[HSE] Cl on O's site in amorphous InGaZnO4 of low density (5.53 g/cm³), at an O site originally bonded to In at 2.14 Å, In at 2.18 Å, In at 2.25 Å, In at 2.26 Å (remark: a learned potential made the glass; not checked against measurements; one site in one model; the ion has left its site, so it's more like an interstitial near a neutral vacancy; in a larger cell the conduction band may take its electrons): (+/-) transition level below the conduction band = -0.39 eV